Simulation summary

AM05 run on Ti3Si5C8 (P3m1), P substituting for Si (site 1 of 5), 5% P (remark: doubtful: the moment doesn't fit the electron count, so bands are partly filled on this k-mesh) finished: net spin magnetization integrated over the cell = 0.735 μB, maximum atom-resolved spin moment = 0.057 μB
BEEF-vdW run on Ag2 Ba2 Sr1 (P4/mbm), neutral Sr antisite on the Ba site, 30-atom cell finished: density of states within about 0.4 eV of the Fermi energy = 0.789 states/eV per atom
BEEF-vdW run on Se4 V5 (I4/m), Au dopant on a vanadium site (12-fold site), 1 in 15 finished: density of states within about 0.4 eV of the Fermi energy = 0.852 states/eV per atom
OFR2 run on Mo1 Se1 Te1 (P6_3mc) (remark: doubtful: it includes the strain energy of another functional's geometry) finished: formation enthalpy = -0.50 eV per atom
r2SCAN run on ordered MgSe0.5Te0.5 (P4/mmm), (110)-oriented surface, 11.4 Å film finished: theoretical minimum vertical band gap = 1.774 eV
WC run on Ag1 La3 O6 (P2/m) finished: theoretical bandgap energy = 1.03 eV
HSE06 run on Al4 Co2 Pt1 Ru1 (R-3m) finished: density of states within about 0.2 eV of the Fermi energy = 0.270 states/eV per atom
PBEsol run on SrCoSeO6 (P312), (11-20) surface, 4.9 Å film finished: electron affinity (EA) = 5.55 eV